K2SnTe3 (#2); HSE06; calculated band gap 1.8 eV
CaSiN2 (Pbca); HSE06; calculated band gap 4.8 eV [observed: optical gap 4.16 eV (orthorhombic, approximate value, diffuse reflection spectrum)]
Cd3Te2S (#9); HSE06; calculated band gap 1.6 eV
Ba8Ta7O24 (#164); r²SCAN; calculated band gap 0.0 eV
RbPbI3 (Pnma); an optimally tuned hybrid with spin-orbit coupling; calculated band gap 3.3 eV
Ba2SiSe4 (#11); HSE06; calculated band gap 3.3 eV
Ag4TeSe5 (#87); HSE06; calculated band gap 0.0 eV
Bi3Ge6WO18 (#1); r²SCAN; calculated band gap 1.6 eV
GaGeSe (R-3m); evGW0; calculated band gap 1.3 eV
K4GeSe4 (#4); HSE06; calculated band gap 2.8 eV [observed: K4GeSe4 (cubic): band gap 2.46 eV]
Na2Sn2Se3 (#199); HSE06; calculated band gap 1.3 eV
Ti2GaAl (P4/mmm); r²SCAN; calculated band gap 0.0 eV
BaAg2S2 (#164); r2SCAN+rVV10; calculated band gap 1.4 eV
Y4BiIn3(AsO4)8 (#121); B3LYP; calculated band gap 4.3 eV
Cu2BeSnSe4 (I-4); HSE06; calculated band gap 1.2 eV
Ba8Mn8O21 (#6); HSE06; calculated band gap 2.5 eV
Ca5SiO4(PO4)2 (P212121); HSE06; calculated band gap 6.6 eV [observed: Ca5SiO4(PO4)2 (Pnma): optical gap 5.16 eV (powder, diffuse reflectance)]
CaNi (#166); r²SCAN; calculated band gap 0.0 eV
KLiZnTe2 (#119); HSE06; calculated band gap 2.4 eV
Ba15Zr4Ti12GeO48 (#8); HSE06; calculated band gap 3.2 eV
ScGa3N4 (Cm); DD-RSH-CAM with spin-orbit coupling; calculated band gap 3.7 eV
InAsSe (Cmcm); HSE06; calculated band gap 0.0 eV
Cd2BeTe3 (#36); G0W0 with spin-orbit coupling; calculated band gap 2.4 eV
Al10Si2O19 (Cmc21); HSE06; calculated band gap 5.4 eV
BiSnSe2Br (#62); HSE06; calculated band gap 1.4 eV
Sr7CdTi6Ir2O24 (P2); HSE06; calculated band gap 1.5 eV
Ag2HgGeSeS3 (Pmn21); r2SCAN+rVV10; calculated band gap 0.5 eV
Zr2AlC MAX phase (#194); HSE06; calculated band gap 0.0 eV
Sr3Al2As4 (#15); G0W0 with spin-orbit coupling; calculated band gap 2.2 eV
Hf4TaRu5 (#123); r²SCAN; calculated band gap 0.0 eV
InSiTe3 (#162); HSE06; calculated band gap 0.8 eV
HfP2O7 (#14); HSE06; calculated band gap 7.1 eV